Calculated properties

The silver interstitial (Ag(i)) in corundum (Al2O3) (charge +1, atom: Al with 6 O at 1.82 to 2.08 Å and 1 Ag at 2.25 Å, 2.3 Å from the defect) was studied in r2SCAN (remark: metastable, as the same atoms form a lower defect), where its Bader charge of Al (ground state) equals 2.48 e and its change in the Bader charge of Al (from the perfect crystal) equals -0.03 e. Within r2SCAN, the sulfur–carbon complex (S(N)–C(N)) in w-AlN (q = 0) is found to have a Bader charge of Al (one atom 1.3 Å from the defect's centre) of 2.34 e, a Bader charge of Al (one atom 2.1 Å from the defect's centre) of 2.37 e, a Bader charge of Al (mean over 2 atoms 2.7 Å from the defect's centre) of 2.38 e, a Bader charge of Al (mean over 2 atoms 3.0 Å from the defect's centre) of 2.37 e, a Bader charge of Al (one atom 3.7 Å from the defect's centre) of 2.38 e and a Bader charge of N (mean over 2 atoms 3.9 Å from the defect's centre) of -2.40 e.